According to r²SCAN, Cu9ScCa2 (#12) has a lattice constant a of 8.675 Å, a lattice constant b of 5.013 Å, a lattice constant c of 8.858 Å, a density of 6.351 g/cm³, a mean distance to the nearest neighbour of 2.580 Å and a β of the conventional cell of 108.9 °. At the r²SCAN level, Sn incorporated on the Ag sublattice in L1₂-ordered AgPt3 (1 in every 8 substituted) shows a lattice constant a of 3.974 Å, a mean distance from the doped site to its 12 nearest neighbours of 2.811 Å and a change in volume per atom of 0.488 %. According to r²SCAN, Sr incorporated on the Ca sublattice in BiPd3Ca2 (#166) (with 12.5% strontium) has a lattice constant a of 5.712 Å, a lattice constant c of 13.59 Å, a mean distance from the doped site to its 16 nearest neighbours of 3.388 Å and a change in volume per atom of 1.061 %. At the r²SCAN level, Zn4AuIr2 (#65) shows a lattice constant a of 5.905 Å, a lattice constant b of 8.573 Å and a lattice constant c of 4.242 Å. At the PBEsol level, a (11-20) film of La2Zr3Zn2 (about 8 Å thick (on the ordered crystal's own axes)) shows a lattice constant a of 7.960 Å, a lattice constant b of 8.800 Å, a mean distance to the nearest neighbour of 2.886 Å and a height between the outermost atoms of 5.698 Å. According to r²SCAN, Te incorporated on the Zn sublattice in kesterite CZTS (1 in every 4 substituted) has a lattice constant a of 5.464 Å, a lattice constant c of 10.98 Å, a mean distance from the doped site to its 4 nearest neighbours of 2.724 Å and a change in volume per atom of 3.300 %. According to r²SCAN, Sn incorporated on the Si sublattice (site 3 of 3) in 5H-AlCaSi (#187) (1 in every 20 substituted) has a lattice constant a of 4.206 Å, a lattice constant c of 21.94 Å, a mean distance from the doped site to its 3 nearest neighbours of 2.587 Å and a change in volume per atom of 0.839 %. At the r²SCAN level, Y substituting for Nb in D022 NbPd3 (I4/mmm) (1 in 9) shows a lattice constant a of 3.924 Å, a lattice constant c of 8.045 Å, a mean distance from the doped site to its 12 nearest neighbours of 2.872 Å and a change in volume per atom of 1.415 %. At the HSE06 level, VHfO4 (#12) shows a lattice constant a of 12.68 Å, a lattice constant b of 3.859 Å and a lattice constant c of 6.641 Å. At the r²SCAN level, Sc2InAlN4 (Cmmm) shows a lattice constant a of 6.286 Å, a lattice constant b of 8.917 Å and a lattice constant c of 3.124 Å. At the r²SCAN level, As incorporated on the Se sublattice (next to 3 Cu and 1 Ge) in orthorhombic copper germanium selenide (1 in every 15 substituted) shows a lattice constant a of 3.946 Å, a lattice constant b of 11.75 Å, a lattice constant c of 5.570 Å, a mean distance from the doped site to its 4 nearest neighbours of 2.338 Å and a change in volume per atom of -0.235 %. According to PBEsol, ordered In0.5Ga0.5As (#38) has a lattice constant a of 16.56 Å, a lattice constant b of 5.494 Å and a lattice constant c of 5.563 Å. At the r²SCAN level, Ti substituting for Mn in MnNi7 (Fm-3m) (1 in 4) shows a lattice constant a of 7.036 Å, a mean distance from the doped site to its 12 nearest neighbours of 2.494 Å and a change in volume per atom of 0.535 %. According to r²SCAN, Cl incorporated on the C sublattice (site 3 of 4) in Ta5HfC6 (#123) (1 in every 24 substituted) has a lattice constant a of 3.193 Å, a lattice constant c of 13.56 Å, a mean distance from the doped site to its 6 nearest neighbours of 2.460 Å and a change in volume per atom of 1.895 %. At the r²SCAN level, Ru incorporated on the Ir sublattice (site 2 of 3) in NiIr2Sc3 (#164) (1 in every 12 substituted) shows a lattice constant a of 4.519 Å, a lattice constant c of 11.05 Å, a mean distance from the doped site to its 8 nearest neighbours of 2.760 Å and a change in volume per atom of -0.175 %. At the r²SCAN level, Rh incorporated on the Fe sublattice in L12 Fe3Ge (1 in every 24 substituted) shows a lattice constant a of 3.678 Å, a mean distance from the doped site to its 12 nearest neighbours of 2.630 Å and a change in volume per atom of 0.952 %.